Computed values

- In5P4Sb (010) surface (#8), 6.4 Å thick layer: DFT-PBEsol ionization potential (IP) 5.07 eV
- TiSiO4 (P-421m), (001) surface, 11.4 Å film: revTPSS ionization potential (IP) 5.10 eV
- InCrS3, sheet: DFT (r2SCAN) ionization potential (IP) 6.56 eV
- Ga5As3Sb2 (100) surface (#119), 4.1 Å thick layer: HISS ionization potential (IP) 5.45 eV
- W2S3Te, two-dimensional (2D) nanosheet: DFT-PBEsol (remark: doubtful) ionization potential (IP) 5.86 eV
- Sr2CdSb2 (Cmc21), (100) surface, 9.5 Å film: DFT-PBEsol ionization potential (IP) 3.86 eV
- MgSn4ZnO6, sheet: DFT (LDA) (remark: doubtful) ionization potential (IP) 4.98 eV
- Mg3S2Se (100) surface (#71), 9.3 Å thick layer: MS-PBEl ionization potential (IP) 4.95 eV
- In3GaSe3S, Zn-on-Ga substitution in a sheet, substituted fraction x = 1/4: DFT-PBEsol (remark: doubtful) ionization potential (IP) 5.68 eV
- AlVO4 (110) surface (#63), 13.6 Å thick layer: DFT-PBEsol ionization potential (IP) 7.75 eV
- Al4PAs2Sb (100) surface (#121), 14.4 Å thick layer: DFT (LDA) ionization potential (IP) 5.16 eV
- In5N4P (R3m), (11-20) surface, 5.4 Å film: DFT (r2SCAN) ionization potential (IP) 5.12 eV